{"compound": "clean Mo(110)", "system": "gain peak (mostly the symmetric C-H stretch of CH3 bonded to C) in the infrared difference spectrum (after less before, reacting groups only, field normal to the surface, 20 cm-1 line width) of the step Ru(dmbd)(CO)3 → Ru(dmbd)(CO)2* + CO* (dmbd = 2,3-dimethylbutadiene), 1.1 nm² cell", "method": "r2SCAN+rVV10", "remark": "not checked against measurements; the product may have lower forms", "IR intensity increase ΔI per cell, as one line of the same peak height [km/mol]": 8.7}
{"compound": "F-terminated amorphous HfO2 (6.7 F nm⁻²)", "system": "O atom (bonded to 2 H, and to Hf of the surface; donating an H bond to F) of intact adsorbed H2O, coverage 0.84 per nm²", "method": "r2SCAN+rVV10", "remark": "one small patch, and a learned potential made the glass; the surface is metastable, as it has a lower form; a bond of the surface opens", "shortest O–H bond [Å]": 0.96, "O-H bond length (max) [Å]": 0.99, "adsorbate–surface O–Hf bond length [Å]": 2.25, "H···F distance of the donated hydrogen bond [Å]": 1.61, "Δz above the uppermost heavy atom of the adsorbate-free surface [Å]": -0.6}
{"compound": "O-vacancy defect with NH added, near the a-HfO2/a-InGaZn4O7 heterointerface", "system": "0.2 Å into the amorphous HfO2 from interface 1", "method": "HSE06", "remark": "one site in one model; the defect moves or rebonds away from this site; a lower structure may be missing; the passivant doesn't stay bonded at the defect; includes a wider rearrangement of the stack; not checked against measurements", "E_b(NH) (free-radical reference, E_F at mid-gap of a-InGaZn4O7, positive if bound) [eV]": 2.01}
{"compound": "reactant complex (RC) of the oxidative addition IrCl3(g) + SiH2Cl2(g) → IrH(SiHCl2)Cl3(g)", "system": "triplet", "method": "ωB97X-D3(BJ)", "net spin population on the first reactant fragment": 1.96}
{"compound": "AlTa2C", "space_group": "P63/mmc", "system": "vacancy-mediated Au diffusion, on Al's site, paired with a vacancy of Al", "method": "r2SCAN", "Au magnetic moment in the lowest-energy configuration [μB]": 0, "relaxation volume in the lowest-energy state [Å^3]": 2.5, "shortest Au-Ta distance in the lowest-energy state [Å]": 2.87, "shortest Au-Al distance in the lowest-energy state [Å]": 2.98}
{"compound": "amorphous Ga-Zn-O with Ga:Zn = 1:5", "system": "O atom (of a hydroxyl; neighbours Zn at 1.92 Å (which has 4 O), Zn at 1.95 Å (4 O); H at 0.991 Å; 0.99 Å from the defect) at interstitial H (charge +1; as a hydroxyl; nearest metals Zn at 2.5 Å, Zn at 2.5 Å, Zn at 2.6 Å, Zn at 2.8 Å and Zn at 2.9 Å), 1 eV broadening, energy scale calibrated to ZnO's measured peak", "method": "LAK with a full core hole on r2SCAN geometries", "remark": "not checked against measurements; a learned potential made the glass; includes a lasting rearrangement of the glass", "O K-edge absorption cross section at the 1st of 2 peaks [Mb]": 0.76, "O K-edge XANES peak height (absolute cross section, 2nd of 2 peaks) [Mb]": 1.48}
{"compound": "N,H-codoped polar orthorhombic ZrO2 (Pca2_1) with N on 3.12% and H on 3.12% of the anion sites", "system": "stress-free, Zr32O60N2H2 cell, lowest unconstrained path found for polarization reversal in 32 formula units", "method": "PBEsol", "remark": "not checked against measurements; its saddle is one of uniform reversal", "polarisation switching barrier [meV per formula unit]": 33.6}
{"compound": "C-doped AlSb (F-43m, 5.4×10²⁰ cm⁻³, 3.12% of Al sites substituted)", "system": "periodic array of neutral dopants, at the undoped r2SCAN+rVV10 lattice, no spin-orbit coupling", "method": "LAK on r2SCAN geometries", "remark": "not checked against measurements", "doping-induced valence band edge shift (aligned at the host cores) [eV]": 0.008, "Bloch character retained by the valence band edge [%]": 97, "projection of the VBM state onto C [%]": 0.6, "VBM exchange splitting ΔE_ex (minority − majority) [eV]": 0.016, "ΔE_C on doping (host-core aligned) [eV]": -0.015, "CBM spectral weight [%]": 70}
{"compound": "4H-silicon carbide", "space_group": "P63mc", "system": "complex of N on the C site and antisite C on the Si sublattice (N_C–C_Si), in its lowest form at each charge", "method": "DD-r2SCAN", "remark": "not checked against measurements", "E(0/1+) - E_VBM [eV]": 1.80, "pressure coefficient of ε(+1/0) − E_V [meV/GPa]": 8, "pressure coefficient of the energy separation from the (+1/0) level up to the CBM [meV/GPa]": -5}
{"compound": "reactant complex of the gas-phase reaction Ru(cyclo[CHCHCHCHN])(EtCp) + Si(OH)3(Si(OH)3) → Ru(cyclo[CHCHCHCHN])(Si(OH)3) + Si(OH)3(cyclo[C(CH2CH3)CHCHCHCH])", "system": "singlet; second reactant: a molecular model of an oxygen vacancy, which is an Si-Si bond; surface modeled: silica", "method": "ωB97X-D3(BJ)", "entropy relative to the separated reactants at 298 K and 1 bar [J/(mol K)]": -196.2, "sum of Hirshfeld charges on the atoms of the first reactant [e]": 0.15}
{"compound": "aqueous cleavage of the Si-N bond of SiCl(OH)2-NHSiH3 (a cluster model of nitride with leftover Cl) by water (helped by NH3)", "system": "3 further explicit waters, etchant at 1 mol/L, associative path", "method": "ωB97M-V/C-PCM//B3LYP-D4", "remark": "this method missed its lab check; ωB97M-V's Si-N barriers are far below those from measured etch rates", "ΔG‡(25 °C, largest rise from reactants or any earlier minimum) [kJ/mol]": 65.4, "log₁₀(k_TST/s⁻¹) per bond (25 °C, [etchant] = 1 M)": 1.3}
{"compound": "surface reaction Al(CH3CH(CH2)CH3)3(a) → Al(CH3CH(CH2)CH3)2(a) + CH3CH(CH2)CH3(a) on Al/Sc-terminated Al3Sc(111) with a preadsorbed N(CH3)2 density of 3.4 nm⁻²", "system": "2.03 nm² cell", "method": "harmonic transition-state theory on RPBE//rev-vdW-DF2", "remark": "the layer rearranges into a higher form than its reference, and a lower one may exist; the barrier may be far too high, as the top wasn't joined to the reactant; getting through the layer probably has a higher barrier; no saddle, as the path falls straight to the products; may be too fast, as any rise to the separated fragments isn't counted; the reactant is unbound in this method, so this means little", "200 °C forward rate constant, log10(k/s⁻¹)": -21.7, "300 °C forward rate constant, log10(k/s⁻¹)": -16.2, "400 °C forward rate constant, log10(k/s⁻¹)": -12.3}